{"formula": "Y3Ir2AuIn3", "sg": "P-62m", "xc": "r²SCAN", "CIE 1976 lightness": 77, "CIELAB a* (+ red, − green)": 0.00, "colour coordinate b*": 0.00, "chroma in the CIE L*a*b* colour space": 0.00}